Task: estimate the r2SCAN result for AuCd2Na3O6 (space group C2/m).
Answer: calculated least direct gap with spin-orbit coupling 2.01 eV

Task: estimate the r2SCAN result for CaFe4Ga8 (space group I4/mmm).
Answer: resistivity times mean free path along worst axis 17.6 ×10⁻¹⁶ Ω m² and spin polarisation of current 26 %

Task: estimate the r2SCAN+rVV10 result for ClErH2O2 (space group P21/m).
Answer: shear modulus 34.7 GPa, Young's modulus 88.1 GPa, Poisson ratio 0.27, density 5.78 g/cm³, hydrostatic bulk modulus 57.9 GPa and universal anisotropy index 2.4

Task: estimate the r2SCAN + spin-orbit coupling result for CuO3Rb3 (space group P-1).
Answer: r2SCAN gap with the coupling 1.47 eV

Task: estimate the r2SCAN result for AuMg6Pd2 (space group P42/mnm).
Answer: electrons per atom (filled shells, Pd 4d) 9.7, band centre from the Fermi level (filled shells, Pd 4d) -3.11 eV, electrons per atom (filled shells, Au 5d) 9.8 and band centre from the Fermi level (filled shells, Au 5d) -5.53 eV

Task: estimate the r2SCAN+rVV10 result for Se4Sn3Sr (space group Cmmm).
Answer: reflectance (450 nm) 48 %, reflectance (550 nm) 48 %, reflectance (633 nm) 45 % and reflectance (650 nm) 45 %

Task: estimate the r2SCAN result for Ag7Ca2 (space group Cmcm).
Answer: interband ε2 (3 eV) 2.6 and interband ε2 (5 eV) 4.1

Task: estimate the r2SCAN result for In5SnSr5 (space group P-6m2).
Answer: mean Bader basin volume (Sr) 23.6 Å³, mean Bader basin volume (In) 34.8 Å³ and mean Bader basin volume (Sn) 68.3 Å³

Task: estimate the r2SCAN result for PtRh6Ru (space group P4/mmm).
Answer: states at the Fermi level 1.15 per eV per atom

Q: What does r2SCAN give for Ni4Pt3 (space group I4/mmm)?
A: The bulk modulus is 234 GPa.

Task: estimate the r2SCAN result for Au3Bi2Pd4 (space group C2/m).
Answer: states at the Fermi level 0.40 per eV per atom

Task: estimate the r2SCAN result for Mn3Ta2Ti3 (space group Immm).
Answer: resistivity times mean free path along worst axis 15.8 ×10⁻¹⁶ Ω m² and spin polarisation of current -16 %

Task: estimate the HSE06 result for C12H8Eu2N4O14 (space group C2/c).
Answer: calculated band gap 2.6 eV

Task: estimate the r2SCAN result for BaPt2GeSi (space group P4/nmm).
Answer: quadrupole coupling size (Ge) 41.6 MHz, highest NQR line (Ge) 6.93 MHz, field gradient Vzz (Si) -1.25 ×10²¹ V/m² and field gradient's asymmetry (Si) 0.00

Task: estimate the r2SCAN result for AlHf4Pd15 (space group P4/mmm).
Answer: nearest neighbours (Pd–Al) 2.75 Å, nearest neighbours (Pd–Pd) 2.75 Å and nearest neighbours (Hf–Pd) 2.76 Å

Task: estimate the r2SCAN+rVV10 result for Cs2KNbPo4 (space group I-42m).
Answer: electron density of states mass 0.85 m_e, effective density of conduction states at 300 K 2e+19 per cm³, distance to the next conduction band 0.05 eV, hole mass 0.84 m_e, hole density of states mass 1.4 m_e and effective density of valence states at 300 K 4.2e+19 per cm³

Task: estimate the r2SCAN result for Ti4BBi (space group P21/m).
Answer: volume 16 Å³/atom

Task: estimate the r2SCAN+rVV10 result for As2Cs4NaRb (space group P-6m2).
Answer: mean Bader charge (Cs) 0.61 e, mean Bader charge (Rb) 0.66 e, mean Bader charge (Na) 0.75 e and mean Bader charge (As) -1.93 e

Task: estimate the r2SCAN result for FeMnNbTi (space group F-43m).
Answer: volume 13 Å³/atom

Q: What does r2SCAN+U give for Ac2O6Pu (space group Pnnm)?
A: The electrons per atom (filled shells, Ac 6d) is 1.0, the band centre from the valence band top (filled shells, Ac 6d) is -2.68 eV, the electrons per atom (filled shells, Ac 5f) is 0.4, the band centre from the valence band top (filled shells, Ac 5f) is -2.12 eV, the electrons per atom (filled shells, Pu 6d) is 1.5 and the band centre from the valence band top (filled shells, Pu 6d) is -3.49 eV.

Task: estimate the r2SCAN+U result for CoH6O6Sr2 (space group P21/c).
Answer: nearest neighbours (O–H) 0.97 Å, nearest neighbours (Co–O) 2.05 Å and nearest neighbours (Sr–O) 2.51 Å

Q: What does r2SCAN+rVV10 give for Co(C10H8N2)(C2O4) (space group C2)?
A: The gap slope with pressure is -11.1 meV/GPa, the calculated gap slope with log volume is 0.22 eV, the calculated least direct gap slope with log volume is 0.34 eV, the log moment slope with log volume is -0.03 and the hydrostatic bulk modulus is 20.0 GPa.

Task: estimate the r2SCAN+rVV10 result for Pu3Sb (space group Pm-3m).
Answer: permittivity at 633 nm (ε1) -2.0 and permittivity at 633 nm (ε2) 21

Q: What does r2SCAN+rVV10 give for GeI3La3 (space group I4132) (remark: metallic, and in good metals electrons carry most of the heat)?
A: The bulk over shear modulus is 1.76, the longitudinal sound speed is 3.27 km/s, the transverse sound speed is 1.86 km/s, the mean sound speed is 2.07 km/s, the Debye temperature is 186 K and the minimum lattice thermal conductivity is 0.36 W/(m K).

Q: What does r2SCAN+U+rVV10 give for Br9Mn2PbRb3 (space group P-3m1)?
A: The nearest neighbours (Mn–Br) is 2.64 Å, the nearest neighbours (Pb–Br) is 2.93 Å and the nearest neighbours (Rb–Br) is 3.79 Å.

Task: estimate the r2SCAN result for ZrPd5Pt2 (space group Pbam).
Answer: width of hyperbolic range 0.00 eV and mean interband ε2 from 800 to 2500 nm 57

Q: What does r2SCAN give for Ga2Ni9V (space group P4/mmm)?
A: The mean Bader charge (V) is 1.17 e, the mean Bader charge (Ni) is -0.23 e and the mean Bader charge (Ga) is 0.45 e.

Q: What does r2SCAN give for LiAlF4 (space group P21/c)?
A: The nearest neighbours (Al–F) is 1.75 Å and the nearest neighbours (Li–F) is 1.98 Å.

Task: estimate the r2SCAN+rVV10 result for C17H15ClO2 (space group P21).
Answer: electron density of states mass 4.6 m_e, effective density of conduction states at 300 K 2.5e+20 per cm³, distance to the next conduction band 0.00 eV, hole mass 5.7 m_e, hole density of states mass 4.5 m_e and effective density of valence states at 300 K 2.4e+20 per cm³

Task: estimate the r2SCAN result for AuPd4Sb (space group C2/m).
Answer: bulk modulus 163 GPa

Q: What does r2SCAN give for Al5Ba2GeSr3 (space group P-6m2)?
A: The mean interband ε2 from 800 to 2500 nm is 28.

Q: What does r2SCAN+rVV10 give for Mn2NaTe4 (space group R-3m)?
A: The calculated band gap with spin-orbit coupling is 0.00 eV.